{"compound": "lead niobium tin oxide (Pb2NbSnO6)", "space_group": "Pmm2", "method": "DFT-PBE", "DOS near EF (about ±0.2 eV) [states/eV per atom]": 0.134}